Computed values

According to r²SCAN+D3(BJ), 1T-hafnium(IV) selenide in P$\bar{3}$m1, no. 164 has a cell length a of 3.744 Å, a lattice constant c of 6.199 Å, a ρ$_{calc}$ of 7.424 g cm⁻³, an average nearest-neighbour interatomic distance of 2.662 Å, a minimum first-shell coordination distance d$_{min}$ of Hf of 2.662 Å and a longest Hf–neighbour distance in the first coordination sphere of 2.662 Å. In experiments on HfSe2 (P-3m1), a = 3.748, c = 6.159 Å (octahedral coordination) and the density is 7.46 g/cm³.

At the LDA level, ordered AlP$_{0.25}$As$_{0.75}$ in P$\bar{4}$m2, no. 115 (remark: doubtful: it includes the strain energy of another functional's geometry) shows an E$_{form}$ of -0.52 eV per atom.

According to HSE06, NbNiGe in P$\bar{6}$2m, no. 189 (remark: doubtful: it includes the strain energy of another functional's geometry) has an E$_{form}$ of -0.51 eV per atom.

According to r²SCAN, HfZrTi$_2$N$_4$ in Pmm2, no. 25 has an electron-phonon interaction constant lambda of 0.403 and an electron mean free path at room temperature of 7.519 nm.

At the LDA level, Cu$_2$SiSe$_3$ in Cc, no. 9 shows a volume of 19.8 Å3/atom.

According to GW (G₀W₀@PBEsol), MgHg$_2$Be$_2$S$_5$ in Imm2, no. 44 has a calculated lowest direct band-gap energy E$_{dir}$ of 1.578 eV.

According to PET-OMAD-S (machine-learned potential), MgSn$_5$ in R32, no. 155 has a volume of 25.3 Å3/atom.

According to PBEsol, ZrCuAg$_2$ in I4/mmm, no. 139 (remark: without LO-TO splitting) has a highest optical phonon frequency at Γ of 208 1/cm.

At the HSE06 level, Ba$_2$LaTaO$_6$ in R$\bar{3}$, no. 148 (-1.2% biaxial strain in the (10-10) plane) shows a volume of 15.9 Å3/atom.

At the AM05 level, Pd$_2$ZnAl in Fm$\bar{3}$m, no. 225 shows a mean density of states in a window of roughly ±0.4 eV centred on E$_F$ of 0.363 states/eV per atom.

At the HSE06 level, ZnHgTe2 in P3m1 shows a calculated lowest direct band-gap energy E$_{dir}$ of 0.711 eV.

At the SevenNet-0 (machine-learned potential) level, Zn3Ga3Si2TaO14 in P321 shows an E$_{form}$ of -2.07 eV per atom.